PBEsol gives Mg1 O6 Si2 Zn1 (space group C2/c) a hole mass (harmonic mean over directions) of 2.474 m_e.
r2SCAN predicts that Nb2 O9 Pb3 Sn1 (space group Pm) (remark: doubtful) has a hole mass (harmonic mean over directions) of 1.639 m_e.
rev-vdW-DF2 gives Li2 O3 Si1 (space group Cmc21) (biaxially strained by -3.6% in the (001) plane) a hole mass (harmonic mean over directions) of 3.079 m_e, an energy relative to the unstrained cell of 13.72 meV/atom and a mean in-plane stress, positive in tension of -6.555 GPa.
r2SCAN predicts that Li2 Nb1 O6 Ta1 (space group R3) (biaxially strained by +2.4% in the (0001) plane) has a hole mass (harmonic mean over directions) of 2.050 m_e.
PBE gives TiGe2O6 (space group C2) (remark: doubtful) a hole mass (harmonic mean over directions) of 4.746 m_e.
GFN1-xTB (tight binding) predicts that B5 N1 P4 (space group Cm) (-3% [010] uniaxial strain) has a hole mass (harmonic mean over directions) of 0.294 m_e, an energy relative to the unstrained cell of 10.93 meV/atom and a uniaxial stress, positive in tension of -11.38 GPa.
PBEsol gives K2 O6 Sn1 W1 (space group Fm-3m) (remark: doubtful) a hole mass (harmonic mean over directions) of 1.400 m_e.
GLLB-SC predicts that zinc-blende HfC (-1.5% [001] uniaxial strain) (remark: doubtful) has a hole mass (harmonic mean over directions) of 0.834 m_e.
PBEsol+D3 gives buetschliite (K2CaC2O6) ((0001)-plane biaxial strain: +3%, cell clamped out of plane) a hole mass (harmonic mean over directions) of 2.442 m_e.
PBEsol predicts that Mg3MnO4 (space group Pm-3m) (remark: doubtful) has a hole mass (harmonic mean over directions) of 1.375 m_e.
vdW-DF-cx predicts that O8 Sn3 Ti1 (space group I-42m) has a hole mass (harmonic mean over directions) of 1.736 m_e.
Measurements on unstrained O2 Ti1 (anatase, I41/amd) find a hole mass of 0.8 m_e. LDA gives O2 Ti1 (space group Fm-3m) (fixed ZrO2 cell) a hole mass (harmonic mean over directions) of 0.572 m_e.